BaCaZn2In2 in P-3m1 | PET-OMat-S (machine-learned potential) | Voigt–Reuss–Hill shear modulus 19.45 GPa | polycrystalline Young's modulus (Hill) 48.81 GPa | second-order elastic constant C11 75.96 GPa | second-order elastic constant C12 25.35 GPa | second-order elastic constant C13 13.81 GPa | second-order elastic constant C33 49.99 GPa
Mo6SnPt in Pm-3, #200 | DFT (r2SCAN) | Voigt–Reuss–Hill shear modulus 107.9 GPa | polycrystalline Young's modulus (Hill) 284.1 GPa | highest zone-center phonon frequency of the computed cell 247.5 cm⁻¹ | mixing energy relative to Mo3Sn and Mo3Pt in the Pm-3n structure -9.945 meV per atom | Poisson's ratio from the Hill-averaged bulk and shear moduli 0.316 | polycrystalline P-wave velocity 5.899 km s⁻¹
Ba4Ag in Pm-3m | SevenNet-0 (machine-learned potential) | Voigt–Reuss–Hill shear modulus 8.61 GPa | polycrystalline Young's modulus (Hill) 20.06 GPa | second-order elastic constant C11 26.44 GPa | second-order elastic constant C12 1.73 GPa | second-order elastic constant C44 6.74 GPa | Poisson's ratio from the Hill-averaged bulk and shear moduli 0.164
NbAsP in C2/m, #12 | SevenNet-0 (machine-learned potential) | Voigt–Reuss–Hill shear modulus 42.37 GPa | polycrystalline Young's modulus (Hill) 113.7 GPa | Poisson's ratio from the Hill-averaged bulk and shear moduli 0.342 | polycrystalline P-wave velocity 5.283 km s⁻¹ | polycrystalline transverse sound velocity 2.590 km s⁻¹ | Θ_D (elastic) 334.1 K
Mg3TaIr4 in P4/mmm | SevenNet-0 (machine-learned potential) | Voigt–Reuss–Hill shear modulus 34.94 GPa | polycrystalline Young's modulus (Hill) 97.91 GPa | second-order elastic constant C11 242.2 GPa | second-order elastic constant C12 141.2 GPa | second-order elastic constant C13 151.5 GPa | second-order elastic constant C33 162.0 GPa
Y2ScGa6 in P6/mmm | PET-OMAD-S (machine-learned potential) | Voigt–Reuss–Hill shear modulus 45.46 GPa | polycrystalline Young's modulus (Hill) 113.5 GPa | second-order elastic constant C11 170.7 GPa | second-order elastic constant C12 52.47 GPa | second-order elastic constant C13 53.95 GPa | second-order elastic constant C33 73.53 GPa
Nb5Zn in Cmmm, #65 | MACE-MPA-0 (machine-learned potential) | Voigt–Reuss–Hill shear modulus 41.55 GPa | polycrystalline Young's modulus (Hill) 114.9 GPa | Poisson's ratio from the Hill-averaged bulk and shear moduli 0.382 | polycrystalline P-wave velocity 5.092 km s⁻¹ | polycrystalline transverse sound velocity 2.223 km s⁻¹ | Θ_D (elastic) 288.2 K
K2N3I in P4/mbm | SevenNet-l3i5 (machine-learned potential) | Voigt–Reuss–Hill shear modulus 7.73 GPa | polycrystalline Young's modulus (Hill) 20.12 GPa | second-order elastic constant C11 30.92 GPa | second-order elastic constant C12 16.95 GPa | second-order elastic constant C13 7.45 GPa | second-order elastic constant C33 28.78 GPa
MgAg2SiSSe3 in Cm | DFT (PBEsol) | Voigt–Reuss–Hill shear modulus 15.44 GPa | polycrystalline Young's modulus (Hill) 42.58 GPa | Poisson's ratio from the Hill-averaged bulk and shear moduli 0.379 | polycrystalline P-wave velocity 4.097 km s⁻¹ | polycrystalline transverse sound velocity 1.809 km s⁻¹
CdTi4SnC2 in P-6m2 | PET-OMat-S (machine-learned potential) | Voigt–Reuss–Hill shear modulus 70.28 GPa | polycrystalline Young's modulus (Hill) 176.5 GPa | second-order elastic constant C11 241.7 GPa | second-order elastic constant C12 74.47 GPa | second-order elastic constant C13 56.33 GPa | second-order elastic constant C33 227.8 GPa
NaAlSe2 in R3m, #160 | PET-OMat-S (machine-learned potential) | Voigt–Reuss–Hill shear modulus 22.40 GPa | polycrystalline Young's modulus (Hill) 57.73 GPa | second-order elastic constant C11 96.36 GPa | second-order elastic constant C12 37.44 GPa | second-order elastic constant C13 18.08 GPa | second-order elastic constant C33 77.24 GPa
Mg2CuPt3Zn6 in Imm2 | SevenNet-l3i5 (machine-learned potential) | Voigt–Reuss–Hill shear modulus 29.93 GPa | polycrystalline Young's modulus (Hill) 82.63 GPa | highest zone-center phonon frequency of the computed cell 278.1 cm⁻¹ | mixing energy relative to MgPt2Zn3 and MgCu2Zn3 in the P6/mmm structure -12.90 meV per atom | Poisson's ratio from the Hill-averaged bulk and shear moduli 0.380 | polycrystalline P-wave velocity 4.107 km s⁻¹
Na2In2SeTe3 in C2, #5 | PET-OMat-S (machine-learned potential) | Voigt–Reuss–Hill shear modulus 7.07 GPa | polycrystalline Young's modulus (Hill) 19.10 GPa | Poisson's ratio from the Hill-averaged bulk and shear moduli 0.351 | polycrystalline P-wave velocity 2.747 km s⁻¹ | polycrystalline transverse sound velocity 1.317 km s⁻¹ | Θ_D (elastic) 131.7 K
Cu2CdGeSe3S in P1, #1 | DFT (PBEsol) | Voigt–Reuss–Hill shear modulus 25.20 GPa | polycrystalline Young's modulus (Hill) 67.33 GPa | highest zone-center phonon frequency of the computed cell 321.4 cm⁻¹ | mixing energy relative to Cu2CdGeSe4 and Cu2CdGeS4 in the I-4 structure 2.469 meV per atom | Poisson's ratio from the Hill-averaged bulk and shear moduli 0.336 | polycrystalline P-wave velocity 4.295 km s⁻¹
KRhO2 in P63/mmc | PET-OMAD-S (machine-learned potential) | Voigt–Reuss–Hill shear modulus 73.55 GPa | polycrystalline Young's modulus (Hill) 184.9 GPa | second-order elastic constant C11 272.0 GPa | second-order elastic constant C12 96.40 GPa | second-order elastic constant C13 57.46 GPa | second-order elastic constant C33 197.4 GPa
In2Ga2SbAs3 in Cm | DFT (PBEsol) | Voigt–Reuss–Hill shear modulus 30.35 GPa | polycrystalline Young's modulus (Hill) 77.31 GPa | highest zone-center phonon frequency of the computed cell 251.0 cm⁻¹ | Poisson's ratio from the Hill-averaged bulk and shear moduli 0.274 | empirically estimated Vickers hardness 4.582 GPa | polycrystalline P-wave velocity 4.189 km s⁻¹